Simulation summary

With r2SCAN+rVV10, we obtain for a neutral Ta-on-Nb antisite (site 3 of 3) in TaNb3O10 (P1) (28-atom cell, from the pure elements) a defect formation energy of -0.6 eV.

Calculations on Bi substituting for S in a sheet of TaS2 (1 in 24) with r2SCAN+SOC (remark: doubtful: it includes the strain energy of another functional's geometry) yield a substitution energy of 2.1 eV.

With LDA, we obtain for a V_Au× center in AgAu2Mg2 (P4/mbm, #127) (30-atom cell) a density of states within about 0.4 eV of the Fermi level of 0.313 states/eV per atom.

Calculations on the NiP2Y(100) surface (I-4m2, #119) (9.4 Å film) with OFR2 yield a work function of 3.9 eV.

Calculations on a neutral Ga vacancy (12-fold site) in CaPdGa11 (P-1) (26-atom cell, from the pure elements) with r²SCAN (remark: doubtful) yield a defect formation energy of -0.2 eV.

With GGA-PBEsol, we obtain for an Au_Pt center in Cr3Si-type PtTi3 (1 in 8) a substitution energy of 1.0 eV.

Calculations on a Cl_B center in B2Nb (P-3m1, #164) (1 in 36) with r²SCAN yield a lattice constant a of 3.136 Å, a lattice constant c of 3.363 Å, a mean distance from the doped site to its 3 nearest neighbours of 2.244 Å and a change in volume per atom of 3.372 %.

Calculations on Al3RuSn2Y3 (P-62m, #189) with HSE03 yield a density of states within about 0.2 eV of the Fermi level of 0.247 states/eV per atom.

With MGGAC, we obtain for AlBaMg (P4/nmm, #129) a density of states within about 0.4 eV of the Fermi level of 0.660 states/eV per atom.

With PET-MAD-S 1.6+D3(BJ) (machine-learned potential), we obtain for CdHg4MgSe4Te6Zn4 (P1, #1) an energy of formation of -0.5 eV per atom.

Calculations on a Se_Ga center in α-Ga2O3 (1 in 16) with HISS yield a calculated widest gap near the Fermi level of 2.945 eV, a calculated gap between filled and empty levels of 2.945 eV, a net spin moment of the cell of 1 μB and a largest spin moment on one atom of 0.317 μB. In the lab, undoped Ga2O3 (α, corundum, R-3c) shows a band gap of 5.1 eV.

Calculations on ScAu2AgGa2 (P-3m1) with GGA-PBEsol (remark: without LO-TO splitting) yield a top optical phonon of 212 cm⁻¹.

Calculations on the Ag2AuIn2Pd2(100) surface (C2/m, #12) (9.1 Å film) with optPBE-vdW yield a work function of 4.3 eV.

Calculations on the Fe3GaTa2(10-10) surface (P63/mmc, #194) (4.2 Å film) with PBEsol+DMFT yield a largest lasting moment of a d shell in the paramagnet of 2.258 μB, a largest instantaneous moment of a d shell of 2.548 μB and a mass enhancement of the quasiparticles of 2.907.

With GGA-PBEsol, we obtain for the MnNi3(100) surface (I4/mmm, #139) (7.0 Å film) (remark: not the ground state) a surface energy of 2.5 J/m².

With HSEsol, we obtain for the (101) surface of rutile SnO2 (P42/mnm) (13.3 Å film) an ionization potential of 8.4 eV. Measurements on SnO2 (P42/mnm) find an ionisation energy of 7.9 eV (valence band maximum relative to vacuum).